When tetragonal In2SiSe in I-42d, #122 is calculated with HSE06, the calculated least direct gap is 1.06 eV and the calculated band gap with spin-orbit coupling is 0.99 eV.
We ran HSE06 on Gd2OSe2 in Pnma and found that its calculated least direct gap is 2.50 eV.